First-principles data

compound & case & functional & remark & static dielectric constant in the c-plane, strain-clamped & static relative permittivity εr along c at constant strain \\
\hline
wz-ZnO with a cation-site Mg concentration of 33.3% & (0001) film at 0% biaxial strain, one quasi-random Zn32Mg16O48 cell & GGA-PBEsol & not checked against measurements & 7.99 & 9.02 \\